An O atom (neighbours Zn at 1.93 Å (which has 4 O), Zn at 1.97 Å (3 O), In at 2.18 Å (5 O), In at 2.34 Å (5 O); 2.77 Å from the defect) at an O vacancy (charge 0; the missing O was bonded to 2 In and 1 Zn; nearest metals Zn at 1.7 Å, In at 1.7 Å, In at 2.1 Å, In at 3.2 Å and In at 3.4 Å) in amorphous InZnO_x (In/Zn = 1/1) was studied in HSE06 ΔSCF on r2SCAN geometries (remark: not checked against measurements; a learned potential made the glass), where its XPS chemical shift ΔE_b of the O 1s level relative to its mean in the defect-free film equals 0.20 eV.

Within r2SCAN ΔSCF on r2SCAN+rVV10 geometries, an N atom (bonded to 2 C and Hf, and to Ti of the surface; N-C 1.46 Å, N-Hf 2.10 Å, N-surface Ti 2.39 Å) of intact adsorbed Hf(NMe2)4 on bare TiN (100) substrate (coverage 0.86 × 10¹⁴ cm⁻²) (remark: not checked against measurements; the hole is probably overscreened in this small cell) is found to have a work-function-corrected N 1s BE shift (adsorbate-free surface Φ added) relative to N bonded to 2 C and Hf in gas-phase TDMAHf of -0.71 eV and a final-state (screening) part of the N 1s shift (relative to N bonded to 2 C and Hf in gaseous Hf(NMe2)4, after adding the adsorbate-free surface's work function) of -1.98 eV.

C on S's site in free-standing monolayer 1T-SnS2 was studied in r2SCAN+rVV10 (remark: a lower bound, as the guest's own compounds aren't counted; not checked against measurements), where its formation energy of the neutral defect under Sn-rich conditions, with C from graphite equals 4.37 eV and its formation energy of the neutral defect under S-rich conditions, with C from graphite equals 5.06 eV.

Within transition-state theory on rev-vdW-DF2//r2SCAN+rVV10, the reaction RuO4 → RuO4* (between the inhibitors) at a full inhibitor layer of 1,2,4-triazole (bound by triazole → C2H2N3* + ½ H2; 5.4 per nm²) on bare Cu(111) (1.48 nm² cell, gas at 10 Pa) (remark: not checked against measurements; a structure isn't fully relaxed; from a constrained structure, not a true saddle; the inhibitors move aside, over an unknown barrier; the top may be a constrained point on the way into the layer; with estimated vibrations) is found to have a common logarithm of the net per-site reaction rate in s⁻¹ at 150 °C, competition from other reactions ignored of -1.3, a common logarithm of the net per-site reaction rate in s⁻¹ at 250 °C, competition from other reactions ignored of -1.3 and a common logarithm of the net per-site reaction rate in s⁻¹ at 350 °C, competition from other reactions ignored of -2.8.